DFT results

Crystal  Space group  Case  expt.  Method  Remark  Result
NbRu4CuAl4  Amm2  neutral Al-on-Ru antisite (next to 4 Al, 4 Nb and 6 Ru), 40-atom cell  -  r²SCAN+SOC  -  DOS within ~0.4 eV of EF 0.333 states/eV per atom
tetragonal YNbO₄ (001)  No. 88  5.4 Å thick layer  -  HSE12  -  electron affinity (EA) 2.25 eV
monoclinic C1 Ge7 Si4  No. 8  neutral vacant Ge site (site 6 of 7), 36-atom host supercell, chemical potentials taken from the elemental phases  -  PBEsol  -  defect formation energy 2.62 eV
tetragonal As2 Ir1 La1 Pd1  No. 129  substitutional Zr on the La site, on 1 of 8 sublattice sites  -  BEEF-vdW  -  DOS within ~0.4 eV of EF 0.466 states/eV per atom
hexagonal Al1 Co1 Ti1  No. 194  -  -  HSE06  -  calculated band gap 0.00 eV
monoclinic Ag1 Rb1 S3  No. 15  -  -  PBEsol  -  hole eff. mass (directional harmonic avg.) 1.331 m_0
orthorhombic Ga (110)  No. 63  15.7 Å thick layer  Ga (Cmce): mean surface energy 0.77 J/m² (293 K)  SOGGA  doubtful: it includes the strain energy of another functional's geometry  surface energy 0.64 J m⁻²
monoclinic Nb1 S5 V1  No. 11  2D slab, 2-layer  -  HSE12s+SOC  -  DOS within ~0.2 eV of EF 0.162 states/eV per atom
tetragonal Ni2 Ti3 (110)  No. 123  8.4 Å thick layer  -  r2SCAN  -  WF 3.93 eV
tetragonal Al2 Cu1 Pd1  No. 123  -  -  optB88-vdW  -  DOS within ~0.4 eV of EF 0.206 states/eV per atom
rhombohedral Al2 Cu5 (0001)  No. 166  14.3 Å thick layer  -  r²SCAN+rVV10  -  WF 4.98 eV
orthorhombic Ca4 Mg1 S5  No. 71  -  -  PBEsol  -  volume per atom 21.4 A^3/atom